DFT results

| Compound | Space group | Case | Theory | Remark | Result |
|---|---|---|---|---|---|
| amorphous SiO2 with 4.1×10¹⁴ OH/cm² | - | MoCl5 adsorbed on a full inhibitor layer of pivalic acid (bound by tBuCOOH + OH* → C5H9O2* + H2O; 2.8 per nm²), supercell area of 1.45 nm² | optB88-vdW//r2SCAN+rVV10 | not checked against measurements; one patch of a glass that a learned potential made; the slab has a lower form | molecular adsorption energy (negative if bound) -1.11 eV |
| monoclinic HfO2 | P21/c | interstitial Ti, net spin 0 μB at charge 0 and 1 μB at charge -1 | DD-r2SCAN | the spin is unsure; a lower electronic state was found; the host also self-traps holes; such values missed their lab check | free-to-bound emission linewidth at 0 K (hole capture in charge state -1) 0.41 eV |
| bare (110) face of molybdenum | - | pentanenitrile adsorbed, supercell area of 1.12 nm² | optB88-vdW//r2SCAN+rVV10 | not checked against measurements | molecular adsorption energy (negative if bound) -3.35 eV |
| W(110) with 3.5 I/nm² on the terrace | - | etch step *WI + *I → WI2(g) (the W is an adatom, and takes I from the terrace), cell area 1.13 nm² | RPBE//r2SCAN+rVV10 | not checked against measurements; another form of the site takes a further ligand with no barrier | ΔE_rxn (to adsorbed products) -0.14 eV; ΔE_rxn with the product adsorbed in its lowest-energy form found -0.31 eV |
| β-Si3N4 | - | Fe_i center, charge -2, spin 1, about Cs symmetry, nucleus: Si with 4 N at 1.71 to 1.74 Å, 3.69 Å from the atom with the most spin, mean of 2 alike | PBEsol on HSE06 geometries | the isotropic part lacks core polarization | ²⁹Si Fermi contact term 4.12 MHz; ²⁹Si anisotropic HFCC A_aniso (A∥ = A_iso + 2A_aniso) -0.42 MHz |
| RuAl | Pm-3m, #221 | freestanding 0.84 nm thick membrane with (110) surface orientation, made, 4 monolayers | RPBE on rescaled r2SCAN geometries | not checked against measurements | per-atom excess energy E_exc vs. bulk (0 K) 0.412 eV per atom; (E − E_bulk)/A at 0 K (A the nominal surface area) 2.05 J/m^2 |
| gaseous Mo(NtBu)(OH)2 | - | name: (tert-butylimido)dihydroxomolybdenum | ωB97M-V//ωB97X-D3(BJ) | not checked against measurements | anion vertical detachment energy 1.14 eV |
| methyl-terminated OSG (SiCOH) with Me/Si ≈ 0.67 (Si27C18O45H54 cell) | - | reaction Si-O + NH3 → Si-NH2 + H-O of one molecule with one Si-O bond, transition state of the reaction at one 1.63 Å bond chosen for a low-energy saddle point, where the Si under attack has 4 O neighbours and the leaving O has 2 Si, its other bond lying at 126° to this one | r2SCAN+rVV10 | the glass is a bond-switching model | Bader charge on Si at the site of attack 3.22 e; partial charge (Bader) on the leaving O -1.54 e; Bader charge q of the N from the incoming molecule -1.50 e; atoms-in-molecules (AIM) net charge of the transferred hydrogen 0.57 e |